crystal & system & method & remark & result \\
\hline
w-ZnO containing uncompensated V_O at 6.25% of the O sites & stress-free, Zn48O45 cell & DFT (LDA) & not checked against measurements & squared thickness-mode coupling factor k_t² 6.5 % \\
low-density amorphous InGaZnO₄ (4.75 g/cm³) & O atom (bonded to 2 In and 1 Zn at 1.89 to 2.23 Å), defect-free, quenched sample 6 & LAK on r²SCAN geometries & such values missed their lab check; a learned potential made the glass & ¹⁷O C_Q 4.83 MHz \\
reaction of adsorbed Al(C₂H₅) with adsorbed H to form adsorbed Al and adsorbed C₂H₆ on Al-terminated RuAl(100) & - & harmonic transition-state theory on optB88-vdW//rev-vdW-DF2 & the same calculation in rev-vdW-DF2 missed its lab check on barriers; a lower minimum lies just before the saddle & common logarithm of the rate constant of the forward reaction in s⁻¹ per site, at 200 °C and unit coverages -1.8; common logarithm of the rate constant of the forward reaction in s⁻¹ per site, at 300 °C and unit coverages 0.9; common logarithm of the rate constant of the forward reaction in s⁻¹ per site, at 400 °C and unit coverages 2.8 \\
wurtzite ZnO with Mg on 50% of the cation sites & (0001) film at -2% biaxial strain, one quasi-random Zn24Mg24O48 cell & r²SCAN+rVV10 & - & effective CN of Zn 4.0; mean bond length at Zn sites 1.961 Å; effective CN of Mg 4.0; mean bond length at Mg sites 1.948 Å; effective CN of O 4.0; mean bond length at O sites 1.955 Å \\
SiH2I2 adsorbed on Si-terminated ZrSi2(021) (axes c < a < b) & - & detailed balance with unit sticking on rev-vdW-DF2 & this method missed its lab check on binding energies; some starts fell apart, so it may be short-lived & base-10 logarithm of the desorption rate constant in s⁻¹ at 200 °C 9.9; base-10 logarithm of the desorption rate constant in s⁻¹ at 300 °C 11.0; base-10 logarithm of the desorption rate constant in s⁻¹ at 400 °C 11.8 \\
TiO₂ in the rutile structure & (111) film clamped to the lattice of RuO2, space group Cm & DFT (LDA) & not checked against measurements; its symmetry isn't settled & calculated energy band gap 1.86 eV \\
Si–Si bond-breaking reaction between HF₂⁻ and Si(GeH₃)₂(OH)-SiH₃, a cluster model for SiGe, in water & 3 further explicit waters, etchant at 1 mol/L, associative path & ωB97M-V/SMD//B3LYP-D4 & this method missed its lab check & electronic energy of the pre-reaction complex with respect to the separated reactants -36.8 kJ mol⁻¹; ΔE_elec of TS1 (Si–F formation, 2 H transfers) vs. separated reactants -11.6 kJ mol⁻¹; electronic energy of INT1 (adduct) relative to the isolated reactants -25.0 kJ mol⁻¹; electronic energy of transition state 2, where the silicon–silicon bond breaks, relative to infinitely separated reactants 8.5 kJ mol⁻¹; ΔE_elec of INT2 (bond broken, new group on the center) vs. separated reactants 10.8 kJ mol⁻¹; ΔE_el(separated reactants → product complex) -157.0 kJ mol⁻¹ \\
TiN(111), with a full layer of O in the places of the next N, and H on one O in three & surface Ti atom (bonded to 3 O, and to O of the adsorbate; 0.6 Å above the adsorbate-free surface's top heavy atom) beside adsorbed atomic O, coverage 1.08 per nm² & PBEsol ΔSCF on r²SCAN+rVV10 geometries & its lab check passed, but had no case like this; an idealized termination; its calibration, in a metal, may not carry over; a bond of the surface opens & Ti 2p3/2 binding energy (referenced to the Fermi level, calibrated to one measured line) 455.94 eV \\
RuO₄ on the rutile TiO₂ (110) surface, bare & coverage 0.87 per nm², intact & r²SCAN+rVV10 & not checked against measurements; depends on the slab's thickness & binding energy to the surface (negative if bound) -1.05 eV \\
H₂O adsorbed on α-cristobalite SiO₂(101) with 4.9 Si-H per nm² & coverage 0.61 per nm², intact & rev-vdW-DF2//r²SCAN+rVV10 & not checked against measurements & binding energy to the surface (negative if bound) -0.22 eV \\
a free-standing (001) film of 6 cation layers cut from β (C2/m) Ga2O3 & indexed on a 12.2 × 3.0 × 5.8 Å cell, 2×1 cell, with 1 × (O replaced by 2 F) on each face per 37 Å² cell & r²SCAN+rVV10 & not checked against measurements & (d_1,2 − d_bulk)/d_bulk for cation planes numbered from the surface (mean over both sides of the slab) 0.1 %; (d_2,3 − d_bulk)/d_bulk for cation planes numbered from the surface (mean over both sides of the slab) 0.1 %; (d_3,4 − d_bulk)/d_bulk for cation planes numbered from the surface (mean over both sides of the slab) 0.0 % \\
sodium–germanium neutral-atom pair in isolation & lowest electronic state found & scalar-relativistic r²SCAN & - & energy of the next electron configuration found above the lowest at 1.6 Å separation 0.50 eV; energy of the next electron configuration found above the lowest at 1.8 Å separation 0.96 eV; energy of the next electron configuration found above the lowest at 2.4 Å separation 0.90 eV \\
beta-trisilicon tetranitride & Y substituting for Si (Y_Si), charge -2, spin 1/2, about Cs symmetry, nucleus: Y with 5 N at 2.11 to 2.75 Å, part of the defect and with the most spin & DD-PBE0 on HSE06 geometries & this charge is never the stable one & local spin population from Voronoi analysis 0.237 electrons \\
amorphous multicomponent oxide with In, Ga and Zn cations in a mole ratio of 3:2:1 & O atom (bonded to 2 In, 1 Ga and 1 Zn; 2.73 Å from the defect) at an O vacancy holding one H (charge +1; as H on metal; the missing O was bonded to 2 In and 2 Ga; nearest metals In at 2.0 Å, Ga at 2.3 Å, In at 2.3 Å, Ga at 2.4 Å and In at 2.9 Å) & DFT (r2SCAN) & not checked against measurements; a learned potential made the glass; without the cell's charged background, about 0.2 eV higher per unit of positive charge; with the core hole its sign may differ & O 1s binding energy shift in the initial-state approximation, relative to the O mean in the pristine film 0.73 eV; change in the atom's initial-state O 1s binding energy on introducing the defect 0.33 eV \\
Ce:ZrO₂ in the antipolar Pbca phase, 6.25 cation% Ce & clamped to the polar phase's (111) plane at -1% biaxial strain, in its own lowest orientation, one quasi-random Zr30Ce2O64 cell & r²SCAN+rVV10 & - & Bader charge of Ce (average) 2.41 e; Bader charge of Zr (average) 2.69 e; Bader charge of O (average) -1.34 e \\
Cu impurity at the Σ7 (213̄0)[0001] symmetric tilt grain boundary in hexagonal close-packed Ru & one solute atom per 0.61 nm² & DFT (PBEsol) & the same calculation in r2SCAN missed its lab check & energy change on moving the solute from a substitutional site in bulk Ru to the most stable segregation site -0.75 eV \\